Computed values

crystal & symmetry & case & method & density of states within about 0.4 eV of the Fermi energy [states/eV per atom] \\
\hline
ordered Sn0.5Ge0.25Si0.25 & Pmm2, No. 25 & arsenic-on-tin substitution (As_{Sn}) (next to 2 Ge and 2 Sn), 25% As doping, +0.5% biaxial strain in the (001) plane ({001} in the parent tetragonal cell) & r²SCAN+SOC & 0.324 \\